Simulation summary

With SevenNet-0 (machine-learned potential), we obtain for Zr3O (R-3c) ((11-20) biaxial strain, ε = +3%) a strain energy of 12.34 meV/atom and an average in-plane normal stress (+ tensile, − compressive) of 3.565 GPa.